Q: What does r²SCAN give for a crystalline ScTaN2 gate electrode on amorphous Al2O3, with 4.5 interfacial O atoms per nm² (remark: a learned potential made the glass; this method failed its lab check)?
A: The effective work function is 5.074 eV.